rSCAN predicts that N8 Nb1 Zr7 (C2/m, no. 12) has a volume of 12 Å³ per atom.
DFT-PBE gives Al3 C3 In1 (P-6m2, no. 187) (uniaxial strain ∥ [1-100]: +1.5%) a volume of 14 Å³ per atom.